DFT results

| crystal | symmetry | case | functional | computed band-gap energy [eV] | experiment |
|---|---|---|---|---|---|
| chromium(III) phosphide | I41md | cell parameters taken from VP | revTPSS | 0.00 | - |
| Cd1 I4 Ti2 | C2/m | (001)-plane biaxial strain: +0.8% | hybrid DFT (HSE06) | 0.30 | - |
| S6 Se4 Sn3 V2 | P3m1 | uniaxial [11-20] strain of +3%, laterally clamped | rev-vdW-DF2 | 0.00 | - |
| As4 Be2 Pb1 Sn1 | I-4 | under 2 GPa pressure | HSE12s | 0.54 | - |
| wolframite-type indium orthoniobate | - | +0.5% [010] uniaxial strain | evGW@r²SCAN | 5.38 | - |
| Cd2 Fe1 Pt3 | P4/mmm | cell parameters taken from FePt3Zn2 | SOGGA | 0.00 | - |
| Bi1 In2 Li1 Se2 | I-4m2 | - | DFT (LDA) | 0.00 | - |
| ZrSi3S8 | C2/m | - | HISS | 1.45 | - |
| C16H11ClO | P1 | (001)-plane biaxial strain: +0.5% | CAM-B3LYP | 5.79 | - |
| Ni1 Pt1 | P213 | - | DFT (r2SCAN) | 0.00 | Pt0.5Ni0.5 (alloy, disordered fcc, Fm-3m): band gap 0 eV (a metal, no gap) |
| Ga7 N2 P5 | I-4m2 | uniaxial [001] strain of +2.25%, laterally clamped | DFT (LDA) | 0.25 | - |
| sodium monoxide | P63/mmc | - | DFT (r2SCAN) | 0.66 | - |